DFT results

Q: What does transition-state theory on rev-vdW-DF2//r2SCAN+rVV10 give for MoCl5 adsorbed on a full inhibitor layer of 1-octanethiol (bound by OctSH + OH* → C8H17S* + H2O; 4.5 per nm²), less one molecule per cell, on non-crystalline Al2O3 with 7.2 surface OH groups per square nanometer (1.11 nm² cell) (remark: not checked against measurements; one patch of a glass that a learned potential made; the slab has a lower form; with estimated vibrations)?
A: The Arrhenius activation energy of molecular desorption at 400 °C is 1.02 eV, the log10 of the rate constant for non-dissociative desorption in s⁻¹ at 250 °C is 9.6, the log10 of the rate constant for non-dissociative desorption in s⁻¹ at 400 °C is 11.8 and the log10 of the rate constant for non-dissociative desorption in s⁻¹ at 550 °C is 13.2.

Task: estimate the rev-vdW-DF2 result for C2H5* → CH3* + CH2* on Si-terminated Mo3Si(110).
Answer: C···C distance in the TS, breaking bond 2.10 Å, ν_imag of the transition state (magnitude, slab frozen) 496 cm⁻¹, q_ads(TS), net Bader charge -0.92 e and zero-point energy contribution to the forward activation barrier -0.12 eV

Task: estimate the RPBE-D3//r2SCAN+rVV10 result for InEt3 adsorbed on α-cristobalite SiO2(101) with 4.9 single silanols per nm² (coverage 0.61 per nm², intact) (remark: the same calculation in r2SCAN+rVV10 missed its lab check).
Answer: binding energy to the surface (negative if bound) -0.80 eV

Q: What does ωB97M-V/SMD//B3LYP-D4 give for the second transition state of the Si-N bond-breaking wet-etch reaction of Si(NH2)2F-NHSiH3 (SiN_x cluster model) with aqueous HF2⁻ (3 further explicit waters, etchant at 1 mol/L, associative path; at this point: Si-F forms)?
A: The Wiberg bond index (WBI) for the Si-N bond to the departing group is 0.69, the partial charge on the central Si from IAO population analysis is 1.84 e, the net atomic charge of the leaving N from IAO population analysis is -1.20 e and the Wiberg bond order of the Si–F bond being formed is 0.17.

Q: What does ωB97M(2) with measured sublimation enthalpies and rev-vdW-DF2's formation energy of the solid give for the reaction Ta(N(CH3)2)5(g) + 2 SiCl4(g) + 3/2 H2(g) → TaSi2(s) + 5 HCN(g) + 5 CH4(g) + 8 HCl(g) (remark: the same calculation in ωB97M-V missed its lab check)?
A: The enthalpy change of the reaction at 298 K is 9.96 eV.

Q: What does HSE06 ΔSCF on r2SCAN geometries give for an O atom (neighbours Ga at 1.89 Å (which has 5 O), In at 2.17 Å (6 O), In at 2.24 Å (6 O), In at 2.36 Å (6 O)) in InGaZnO4 quenched into the amorphous state at 3 K ps⁻¹ (defect-free, quenched sample 4) (remark: not checked against measurements; a learned potential made the glass)?
A: The core-electron binding energy shift ΔCEBE of O 1s from the O mean in the defect-free film is 0.06 eV.

Task: estimate the r²SCAN result for a Ga atom (bonded to 3 O and 1 H; to 4 O without the defect; 1.66 Å from the defect) at an O vacancy holding one H (charge +1; as H on metal; the missing O was bonded to 1 In and 2 Ga; nearest metals Ga at 1.7 Å, Ga at 1.9 Å, In at 2.2 Å, Ga at 3.4 Å and In at 3.4 Å) in amorphous In-Ga-Zn oxide (In:Ga:Zn = 1:4:1) (remark: not checked against measurements; a learned potential made the glass; without the cell's charged background, about 0.2 eV higher per unit of positive charge; with the core hole its sign may differ).
Answer: ΔEB(Ga 1s, initial state) with respect to the pristine-film Ga average 0.64 eV and initial-state contribution to the Ga 1s binding energy shift, referenced to the same atom with no defect present 0.94 eV

Task: estimate the r2SCAN+rVV10 result for polar orthorhombic (Pca21) Hf0.5Zr0.5O2 with Ti on 6.25% of the cation sites ((001) film at 0% biaxial strain, one quasi-random Hf15Zr15Ti2O64 cell) (remark: not checked against measurements).
Answer: average low-frequency dielectric constant at constant strain 25.3, film k value (static, out-of-plane, fixed strain) 26.6, mean high-frequency relative permittivity 5.02, εa at fixed strain (static, long axis) 21.7, strain-clamped static dielectric constant εbb 27.5 and εc at fixed strain (static, polar axis) 26.6

Task: estimate the HSE06 on r2SCAN geometries result for an In atom (neighbours O at 2.08, 2.13, 2.15, 2.18, 2.21 and 2.44 Å; nearest metal Zn at 3.09 Å; 4.77 Å from the defect) at an O vacancy (charge +1; the missing O was bonded to 3 In; nearest metals In at 2.1 Å, In at 2.2 Å, In at 2.6 Å, In at 3.3 Å and Zn at 3.5 Å) in amorphous mixed oxide of indium, gallium and zinc in the atomic proportions 2:1:2 (remark: a learned potential made the glass; this form is never the stable one in HSE06).
Answer: s-projected atomic spin population (PAW sphere) 0.002 electrons, spin-up minus spin-down p occupancy of the atom's PAW sphere 0.001 electrons and d-orbital spin population in the atom's PAW sphere 0.000 electrons

Task: estimate the transition-state theory on optB88-vdW//r2SCAN+rVV10 result for HfI4 adsorbed on a full inhibitor layer of acetic acid (bound by AcOH → C2H3O2* + ½ H2; 7.6 per nm²) on bare Ru(0001) (1.57 nm² cell, gas at 10 Pa) (remark: not checked against measurements; with estimated vibrations).
Answer: log10 of the equilibrium site occupancy (fraction of sites) by the intact molecule at 250 °C, neglecting reactions -8.9

Task: estimate the r2SCAN with half a core hole result for an O atom (neighbours In at 2.16 Å (which has 5 O), In at 2.16 Å (5 O), In at 2.17 Å (5 O), In at 2.24 Å (7 O)) in In2O3 in the amorphous phase (defect-free, quenched sample 1, rearranged to a lower form, 1 eV broadening, energy scale calibrated to ZnO's measured peak) (remark: such values missed their lab check; a learned potential made the glass).
Answer: O K-edge absorption threshold (taken at a cross-section of 0.25 Mb) 531.50 eV, O K-edge XAS centroid (528–548 eV) 538.56 eV, E_peak (O K-edge XAS, peak 1 of 2) 533.4 eV and O K-edge absorption peak energy (2nd of 2 peaks) 540.2 eV

Q: What does r2SCAN+rVV10//rev-vdW-DF2 give for SiH_ads on molybdenum (321) (remark: the same calculation in rev-vdW-DF2 missed its lab check; some starts fell apart, so it may be short-lived)?
A: The E_f (vs. SiH4(g), H2(g)) is -2.05 eV.